First-principles data

r2SCAN+rVV10 gives a surface Zn atom (bonded to H and 3 O; 0.9 Å below the adsorbate-free surface's top heavy atom) beside intact adsorbed SiHCl3 on clean amorphous InGaZnO₄ (surface coverage 0.86 nm⁻²) (remark: one small patch, and a learned potential made the glass; partly dissociated, with a bond stretched by over 18%; at best metastable, as a reacted form is lower) a bonded Zn–H distance of 1.62 angstrom, a shortest Zn-O bond distance of 1.83 angstrom and a Zn-O bond length (max) of 2.23 angstrom.